amorphous InGaZnO4 of low density (4.75 g/cm³), O atom (neighbours Ga at 1.81 Å (which has 4 O), Ga at 1.89 Å (4 O), Zn at 2.04 Å (4 O)), defect-free, quenched sample 4, 1 eV broadening, energy scale calibrated to ZnO's measured peak
functional: LAK with a full core hole on r²SCAN geometries
remark: not checked against measurements; a learned potential made the glass
O K-edge XANES peak cross-section (only peak): 1.20 Mb